DFT (PBEsol) predicts that a Br_S⁰ center (site 2 of 2) in a sheet of CoCrS2Br2 (supercell of 36 atoms) has an electronic density of states near the Fermi level (within about 0.4 eV) of 0.319 states/eV per atom, a spin polarization around the Fermi energy of 7.20 %, a M_tot per cell of 18.46 μB and a largest atomic spin magnetic moment of 2.509 μB.
DFT (PBEsol) predicts that tetragonal AgCuIn4 (I422, tetragonal) has an electronic density of states near the Fermi level (within about 0.4 eV) of 0.395 states/eV per atom.
DFT-LDA predicts that a Pd_i⁰ center in orthorhombic palladium disulfide (Pbca, orthorhombic) (supercell of 24 atoms) (remark: doubtful: the average over energy may be far from the value at the Fermi level itself, and can even change the other way) has an electronic density of states near the Fermi level (within about 0.4 eV) of 0.271 states/eV per atom.
DFT-LDA predicts that a Cl_C center (site 2 of 3) in rhombohedral Zr2W2C3 (R3m, rhombohedral) (1 of 12 replaced) has an electronic density of states near the Fermi level (within about 0.4 eV) of 0.389 states/eV per atom.
GFN1-xTB (tight binding) predicts that a S_Nb⁰ center in a sheet of niobium disulfide (supercell of 36 atoms) has an electronic density of states near the Fermi level (within about 0.4 eV) of 0.767 states/eV per atom.
DFT (PBEsol) predicts that a S_N center in osbornite (titanium nitride) (1 of 16 replaced) has an electronic density of states near the Fermi level (within about 0.4 eV) of 0.404 states/eV per atom.
DFT (PBEsol) gives a Pb_Ti center (next to 1 C and 5 N) in monoclinic Hf3Ti3C2N4 (Cm, monoclinic) (1 of 9 replaced) an electronic density of states near the Fermi level (within about 0.4 eV) of 0.280 states/eV per atom.
DFT (PBEsol) predicts that Al substituting for Ge (site 4 of 4) in Pt2GeSi (Pm) (1 in 8) (remark: doubtful: the average over energy may be far from the value at the Fermi level itself, and can even change the other way) has an electronic density of states near the Fermi level (within about 0.4 eV) of 0.242 states/eV per atom.
WC gives trigonal Co2NiSi6 (P-3m1, trigonal) an electronic density of states near the Fermi level (within about 0.4 eV) of 0.245 states/eV per atom.
r2SCAN meta-GGA gives rhombohedral In2Ga2SbAsBi2 (R3m, rhombohedral) an electronic density of states near the Fermi level (within about 0.4 eV) of 0.100 states/eV per atom and a mixing energy relative to InGaSbBi and InGaAsBi in the R3m structure of 5.828 meV/atom.
r²SCAN+rVV10 gives hexagonal RhCu (P-6m2, hexagonal) an electronic density of states near the Fermi level (within about 0.4 eV) of 1.027 states/eV per atom, a spin polarization around the Fermi energy of -36.40 % and a largest atomic spin magnetic moment of 0.566 μB.
DFT (PBEsol) predicts that an Au_Ni center in cubic nickel (Fm-3m, cubic) (1 of 27 replaced) has an electronic density of states near the Fermi level (within about 0.4 eV) of 1.476 states/eV per atom, a spin polarization around the Fermi energy of -70.51 %, a M_tot per cell of 17.05 μB and a largest atomic spin magnetic moment of 0.714 μB.
DFT (PBEsol) predicts that rhombohedral LaMn2Ge (R-3m, rhombohedral) has an electronic density of states near the Fermi level (within about 0.4 eV) of 0.908 states/eV per atom.
DFT (PBEsol) predicts that a Sn_Si⁰ center (site 2 of 2) in rhombohedral ordered Sn0.25Si0.25Ge0.5 (R3m, rhombohedral) (supercell of 32 atoms) has an electronic density of states near the Fermi level (within about 0.4 eV) of 0.089 states/eV per atom.
revTPSS predicts that Hf2TiCN2 (P-3m1) has an electronic density of states near the Fermi level (within about 0.4 eV) of 0.327 states/eV per atom.
r2SCAN meta-GGA gives a Zn_In center (site 1 of 2) in triclinic ordered In0.75Ga0.25Te (P-1, triclinic) (1 of 12 replaced) an electronic density of states near the Fermi level (within about 0.4 eV) of 0.372 states/eV per atom.